{"formula": "bare monoclinic ZrO2(-111)", "case": "Si atom (in H6NSi2; bonded to 3 H and N; one of 2 alike) of reacted trisilylamine (split into SiH3 (on O) and H6NSi2 (on Zr)), coverage 0.75 per nm²", "xc": "HSE06 ΔSCF on r2SCAN+rVV10 geometries", "remark": "not checked against measurements; other products may be lower", "core-level Si 2p3/2 binding-energy shift (relative to Si bonded to 3 H and N in gaseous SiH3(NSi2H6)) [eV]": -1.30}
{"formula": "aqueous conversion of [Sn(C5H7O2)(OH)3(H2O)] (distorted octahedral, singlet, ligand bound by 2 carbonyl O) to [Sn(C5H7O2)(OH)3] (trigonal bipyramidal, singlet, ligand bound by 2 carbonyl O)", "case": "balanced by liquid water; ligand, in any protonation state: acetylacetonate", "xc": "LC-ωPBE-D3(BJ)/SMD//B3LYP-D4 with no outer waters", "remark": "not checked against measurements", "standard Gibbs energy change at 25 °C [kJ/mol]": 12.8}